compound & system & theory & remark & initial-state O 1s binding-energy shift (relative to its element's mean in the defect-free film) [eV] & initial-state O 1s binding-energy shift (relative to the same atom without the defect) [eV] \\
\hline
amorphous InGaZnO4 of low density (5.24 g/cm³) & O atom (bonded to 2 Ga and 1 Zn; 3.14 Å from the defect) at interstitial H (charge +1; as a hydroxyl; nearest metals In at 2.6 Å, In at 2.6 Å, In at 2.9 Å, Ga at 3.1 Å and In at 3.1 Å) & r2SCAN & not checked against measurements; a learned potential made the glass; without the cell's charged background, about 0.2 eV higher per unit of positive charge; with the core hole its sign may differ & -0.40 & 0.03 \\
amorphous indium zinc oxide with an atomic In:Zn ratio of 1:3 & O atom (bonded to 2 In and 2 Zn; 3.13 Å from the defect) at an O vacancy (charge +2; the missing O was bonded to 4 In; nearest metals In at 2.2 Å, In at 2.5 Å, In at 2.6 Å, In at 2.6 Å and Zn at 2.9 Å) & r2SCAN & not checked against measurements; a learned potential made the glass; without the cell's charged background, about 0.2 eV higher per unit of positive charge; with the core hole its sign may differ & 0.16 & 0.25 \\